- tetragonal K5AuO2Te [P4/mmm], at 300 kelvin: r2SCAN+rVV10 frequency below which heat is carried (50%) 39 cm-1, frequency below which heat is carried (90%) 117 cm-1
- Ho2Ti2O7 [Fd-3m]: r²SCAN nearest neighbours (Ti–O) 1.95 Å, nearest neighbours (Ho–O) 2.18 Å